At the r2SCAN meta-GGA level, a hydrogen interstitial in IrO2 (P4_2/mnm) (energetically preferred site, H with 1 neighboring O, referenced to H2 gas) (remark: not checked against measurements) shows an E_sol (no ZPE) of 0.03 eV and a solution energy E_sol including zero-point energy of 0.22 eV. At the r2SCAN meta-GGA level, a nickel-on-tantalum substitution in NTa2 (P-31m) (rich limits from the elemental reference phases or the onset of spontaneous vacancy formation, neglecting secondary compound phases) (remark: not checked against measurements) shows a Ni impurity formation energy in the Ta-rich limit, referenced to bulk Ni of 2.30 eV and a Ni impurity formation energy in the N-rich limit, referenced to bulk Ni of 0.76 eV. According to r2SCAN meta-GGA, a magnesium-on-aluminum substitution in AlRu (Pm-3m) (rich limits from the elemental reference phases or the onset of spontaneous vacancy formation, neglecting secondary compound phases) (remark: not checked against measurements) has a Mg impurity formation energy in the Ru-rich limit, referenced to bulk Mg of 0.52 eV and a Mg impurity formation energy in the Al-rich limit, referenced to bulk Mg of 1.94 eV. According to HSE06 on r2SCAN geometries, an excess Ir atom in non-crystalline HfO2 (charge state -1, EF at midgap, averaged over the lowest-energy site of each cell) (remark: not checked against measurements; a learned potential made the glass; the glass settled further in some cells) has a solution energy referenced to the isolated Ir atom of -2.28 eV. At the r2SCAN+rVV10 on rescaled r2SCAN geometries level, an oxygen interstitial in CoSi (P2_13) (O absorbed from O2 gas into its preferred site, coordinated to 2 Si and 2 Co) (remark: not checked against measurements) shows an E_sol (no ZPE) of 1.16 eV and a solution energy with zero-point vibrational energy (ZPVE) evaluated at the r2SCAN level of 1.22 eV. At the PBEsol on rescaled r2SCAN geometries level, the bound Cl–vacancy pair, with the vacancy on the Ti site, in Al3Ti (I4/mmm) (3 Ti and 9 Al around Cl, one Al hop giving V_Al + Al_Ti, vacancy E_f included, Cl uptake from HCl with H2 evolution, removed Ti relative to its elemental phase) (remark: not checked against measurements) shows an E_sol (no ZPE) of 3.51 eV and a solution energy with zero-point vibrational energy (ZPVE) evaluated at the r2SCAN level of 3.50 eV. According to r2SCAN+rVV10, one NH3 molecule in densified amorphous SiO2 (at one cell's lowest site, centred 2.07 Å from the nearest atom of the undisturbed glass, closest contact H to O 1.91 Å) (remark: not checked against measurements; the glass is a bond-switching model) has an E(host + dissolved gas) − E(host) − E(free gas) of -0.79 eV and an E_sol(with ZPE) − E_sol(without ZPE) of 0.18 eV. At the r2SCAN+rVV10 level, one CH4 molecule in hydrogenated a-Si containing 10 atomic percent hydrogen (represented by H12Si108) (lowest-energy interstitial site of one cell, centre 2.51 Å from the nearest pristine host atom, shortest nonbonded contact H···H 2.25 Å) (remark: not checked against measurements; a learned potential made the glass) shows an E(host + dissolved gas) − E(host) − E(free gas) of -0.16 eV and an E_sol(with ZPE) − E_sol(without ZPE) of 0.05 eV. According to r2SCAN+rVV10 on rescaled r2SCAN geometries, Cl trapped at a vacancy of Al in CoAl (Pm-3m) (Cl next to 8 Co and 1 Al, including the vacancy's formation, Cl taken from HCl with release of H2, removed Al referred to the pure element) (remark: not checked against measurements; run without spin, though r2SCAN would give the crystal moments) has an E_sol (no ZPE) of 6.24 eV and a solution energy with zero-point vibrational energy (ZPVE) evaluated at the r2SCAN level of 6.24 eV. At the r2SCAN+rVV10 level, one Cl2 molecule in amorphous silicon oxycarbide with 9% C and no H (modelled as Si42C10O64) (at one cell's lowest site, centred 3.33 Å from the nearest atom of the undisturbed glass, closest contact Cl to O 2.76 Å) (remark: not checked against measurements; the glass is a bond-switching model; for the intact gas, which may also react with the glass) shows an E(host + dissolved gas) − E(host) − E(free gas) of -0.60 eV and an E_sol(with ZPE) − E_sol(without ZPE) of 0.02 eV. According to r2SCAN meta-GGA, a ruthenium-on-titanium substitution in AlN2Ti (I4_1/amd) (ordered alloy) (remark: not checked against measurements) has a defect formation energy of dissolved Ru, chemical potentials fixed by bulk Ru and bulk Ti of 4.15 eV. At the r2SCAN on r2SCAN+rVV10 geometries level, one H2O molecule in a-Al2O3 (guest in the most stable position of one cell, its centre 2.35 Å from the nearest atom of the empty glass, nearest guest–host pair H–O at 1.59 Å) (remark: not checked against measurements; a learned potential made the glass; bonds of the glass change; for the intact gas, which may also react with the glass) shows an E(host + dissolved gas) − E(host) − E(free gas) of -0.63 eV.